At the r2SCAN+rVV10 level, the reaction Hf* + 2 BBr3(g) → [2 B in Hf's place, with 2 Br adsorbed]* + HfBr4(g) at a top Hf atom (originally bonded to 6 O) on bare monoclinic HfO2(-111) (1.31 nm² cell) (remark: not checked against measurements) shows a reaction energy of the conversion of -5.48 eV.
According to HSE06-D3(BJ)//r2SCAN+rVV10, the reaction Zn* + TiF4(g) → [1 Ti in Zn's place, with 2 F adsorbed]* + ZnF2(g) at a top Zn atom (originally bonded to 3 O) on bare wurtzite ZnO(10-10) (1.34 nm² cell) (remark: not checked against measurements) has a reaction energy of the conversion of -0.07 eV.